Computed values

an O vacancy with added 2 H near the interface of monoclinic HfO2(001) on amorphous SiO2, 0.2 Å into the monoclinic HfO2 from interface 1 / HISS (remark: one site in one model; the same calculation in HSE06 missed its lab check) / thermodynamic transition level ε(0/-2) referenced to the valence band maximum of monoclinic HfO2: 5.83 eV